Calculations on the YScO$_{3}$(001) (Pnma)/KH(110) (Fm$\bar{3}$m) interface with r2SCAN+rVV10 with HSE06 band edges yield a barrier height for holes going from YScO$_{3}$ to KH of -0.454 eV and a barrier height for electrons going from KH to YScO$_{3}$ of 1.34 eV.
With r2SCAN+rVV10, we obtain for Pnma HfSi(001) on P-3m1 BaMg2P2(0001) a shortest interatomic distance across the interface of 2.54 Å and an interfacial dipole energy of 0.792 eV.
Calculations on Ca on InP(001) with DFT-r2SCAN yield an interfacial energy per unit area (γ$_{int}$) of -2.88 J/m2.
With r2SCAN+rVV10 with HSE06 band edges, we obtain for the ZnSnP$_{2}$(100) (I$\bar{4}$2d)/Cs$_{2}$S$_{3}$(010) (Cmc2$_{1}$) interface a barrier height for holes going from ZnSnP$_{2}$ to Cs$_{2}$S$_{3}$ of -0.767 eV and a barrier height for electrons going from Cs$_{2}$S$_{3}$ to ZnSnP$_{2}$ of -1.47 eV.